(Mg, Ge)-codoped AlN in the rocksalt structure (12.5% and 12.5% of cation sites, respectively), stress-free, one quasi-random Al36Mg6Ge6N48 cell by r²SCAN+rVV10 -> mean Bader charge on Al atoms 2.54 e, mean Bader charge on Ge atoms 2.18 e, mean Bader charge on Mg atoms 1.72 e, mean Bader charge on N atoms -2.39 e
P42/nmc ZrO2 with 12.5% of the cations replaced by Al, compensating V_O on 3.12% of O sites, and a clustered arrangement of the dopants on neighbouring sites, stress-free, Zr28Al4O62 cell by r²SCAN+rVV10 -> mean Bader charge on Al atoms 2.59 e, mean Bader charge on Zr atoms 2.69 e, mean Bader charge on O atoms -1.38 e
rock salt Al0.75Sc0.25N with compensating vacancies on 2.08% of the cation sites and compensating vacancies on 2.08% of the N sites, stress-free, one quasi-random Al35Sc12N47 cell by r²SCAN+rVV10 -> mean Bader charge on Al atoms 2.52 e, mean Bader charge on Sc atoms 1.89 e, mean Bader charge on N atoms -2.36 e
antipolar orthorhombic (Pbca) Hf0.5Zr0.5O2 co-doped with 6.25 cat.% Al and 6.25 cat.% Ta, clamped to the polar phase's (001) plane at +2% biaxial strain, in its own lowest orientation, one quasi-random Hf14Zr14Al2Ta2O64 cell by r²SCAN+rVV10 -> mean Bader charge on Al atoms 2.59 e, mean Bader charge on Hf atoms 2.73 e, mean Bader charge on Zr atoms 2.69 e, mean Bader charge on Ta atoms 3.04 e, mean Bader charge on O atoms -1.36 e
Al0.75Sc0.25N in the flat-layer P6_3/mmc-type hexagonal structure (planarity imposed), with Mg on 2.08% and Zr on 2.08% of cation sites, stress-free, one quasi-random Al34Sc12ZrMgN48 cell by r²SCAN+rVV10 -> mean Bader charge on Al atoms 2.51 e, mean Bader charge on Sc atoms 1.88 e, mean Bader charge on Mg atoms 1.70 e, mean Bader charge on Zr atoms 2.34 e, mean Bader charge on N atoms -2.33 e
Fe-substituted wurtzite AlN (25% cation-site substitution), stress-free, one quasi-random Al36Fe12N48 cell by r²SCAN+rVV10 (remark: an electronic state is unsure) -> mean Bader charge on Al atoms 2.50 e, mean Bader charge on Fe atoms 1.55 e, mean Bader charge on N atoms -2.26 e
polar Pca2₁ phase of Hf0.5Zr0.5O2 with 12.5 cat.% Al and 6.25 cat.% Mo, stress-free, one quasi-random Hf13Zr13Al4Mo2O64 cell by r²SCAN+rVV10 -> mean Bader charge on Al atoms 2.59 e, mean Bader charge on Hf atoms 2.73 e, mean Bader charge on Zr atoms 2.69 e, mean Bader charge on Mo atoms 2.84 e, mean Bader charge on O atoms -1.35 e
AlN in the flat-layer P6_3/mmc-type hexagonal structure (planarity imposed), with Be on 16.7% and Ge on 16.7% of cation sites, stress-free, one quasi-random Al32Be8Ge8N48 cell by r²SCAN+rVV10 -> mean Bader charge on Al atoms 2.52 e, mean Bader charge on Be atoms 1.75 e, mean Bader charge on Ge atoms 2.15 e, mean Bader charge on N atoms -2.33 e
ZB Al0.75Sc0.25N:Hf,C (2.08% of cations replaced by Hf, 2.08% of anions by C), stress-free, one quasi-random Al35Sc12HfCN47 cell by r²SCAN+rVV10 -> mean Bader charge on Al atoms 2.48 e, mean Bader charge on Sc atoms 1.86 e, mean Bader charge on Hf atoms 2.14 e, mean Bader charge on N atoms -2.31 e, mean Bader charge on C atoms -2.67 e
AlN in the flat-layer P6_3/mmc-type hexagonal structure (planarity imposed), with Mg on 8.33% and Zr on 8.33% of cation sites, clamped to the wurtzite phase's (0001) plane at -3% biaxial strain, one quasi-random Al40Mg4Zr4N48 cell by r²SCAN+rVV10 -> mean Bader charge on Al atoms 2.52 e, mean Bader charge on Mg atoms 1.69 e, mean Bader charge on Zr atoms 2.28 e, mean Bader charge on N atoms -2.43 e
Al0.75Sc0.25N, layered hexagonal, buckling suppressed by constraint, Si dopant on 6.25% and compensating V_cation on 2.08% of cation sites, clamped to the wurtzite phase's (0001) plane at 0% biaxial strain, one quasi-random Al32Sc12Si3N48 cell by r²SCAN+rVV10 -> mean Bader charge on Al atoms 2.52 e, mean Bader charge on Sc atoms 1.86 e, mean Bader charge on Si atoms 3.15 e, mean Bader charge on N atoms -2.34 e
layered hexagonal (held flat) AlN with Ca on 16.7% of the cation sites and Ti on 16.7% of the cation sites, clamped to the wurtzite phase's (0001) plane at 0% biaxial strain, one quasi-random Al32Ca8Ti8N48 cell by r²SCAN+rVV10 -> mean Bader charge on Al atoms 2.51 e, mean Bader charge on Ca atoms 1.37 e, mean Bader charge on Ti atoms 2.02 e, mean Bader charge on N atoms -2.24 e
Al0.67Sc0.33N in the flat-layer P6_3/mmc-type hexagonal structure (planarity imposed), with Zn on 2.08% and Si on 2.08% of cation sites, stress-free, one quasi-random Al30Sc16SiZnN48 cell by r²SCAN+rVV10 -> mean Bader charge on Al atoms 2.51 e, mean Bader charge on Sc atoms 1.88 e, mean Bader charge on Zn atoms 1.09 e, mean Bader charge on Si atoms 3.12 e, mean Bader charge on N atoms -2.28 e
rock salt Al0.75Sc0.25N with Zn on 2.08% of the cation sites and Hf on 2.08% of the cation sites, stress-free, one quasi-random Al34Sc12HfZnN48 cell by r²SCAN+rVV10 -> mean Bader charge on Al atoms 2.53 e, mean Bader charge on Sc atoms 1.90 e, mean Bader charge on Zn atoms 1.17 e, mean Bader charge on Hf atoms 2.42 e, mean Bader charge on N atoms -2.34 e
rock salt AlN with Mg on 25% of the cation sites and Sn on 25% of the cation sites, stress-free, one quasi-random Al24Mg12Sn12N48 cell by r²SCAN+rVV10 -> mean Bader charge on Al atoms 2.52 e, mean Bader charge on Sn atoms 2.22 e, mean Bader charge on Mg atoms 1.72 e, mean Bader charge on N atoms -2.24 e